Formula	Symmetry	Case	Functional	Remark	Result
CoAuSn	No. 139	-	HSE06	-	calculated VBM–CBM gap 0.00 eV
WTa₃	No. 71	-	EAM (force field)	-	highest Gamma-point phonon wavenumber of the calculated cell 174.1 cm^-1
Sr₂Si₂AsP₃	No. 5	-	PBEsol	-	harmonic mean of the directional hole effective masses 0.345 m_e; VRH shear modulus G 25.24 GPa; modulus of elasticity (Hill average) 65.82 GPa; highest Gamma-point phonon wavenumber of the calculated cell 483.5 cm^-1; mixing enthalpy with respect to I4̄2d SrSiAs₂ and I4̄2d SrSiP₂ 1.906 meV atom⁻¹; Hill-averaged Poisson ratio 0.304
KGaF₃	No. 2	-	vdW-DF2	doubtful	harmonic mean of the directional hole effective masses 5.326 m_e
SnHgS₂	No. 160	-	PBEsol	without LO-TO splitting	top zone-centre optical mode 294 cm^-1
Sr₂NiAuP₂	No. 187	-	HSE06	-	V/N 21.6 Å³ per atom
D022 Ni₃Al	-	-	PBEsol	-	electronic density of states near the Fermi level (within about 0.2 eV) 1.269 states/eV per atom; mean Fermi speed 1.814 10⁵ m/s
MgCdZn₂S₄	No. 111	-	r2SCAN+D4	-	calculated VBM–CBM gap 2.59 eV
CdZn₂S₃	No. 9	-	HSE12	-	highest Gamma-point phonon wavenumber of the calculated cell 326.9 cm^-1
orthorhombic NiGe	Pnma	-	PBEsol	without LO-TO splitting	top zone-centre optical mode 280 cm^-1
LaLu₃N₂Se₂F₂	No. 8	-1% (010) biaxial strain	PBEsol	-	total energy per atom referenced to zero strain 1.579 meV atom⁻¹; average in-plane stress (tensile positive) -1.386 GPa
Zr₃S₃Se₂Te	No. 146	-	r2SCAN+D3(BJ)	-	lowest Γ-point phonon frequency excluding acoustic modes (imaginary reported as negative) 68.74 cm^-1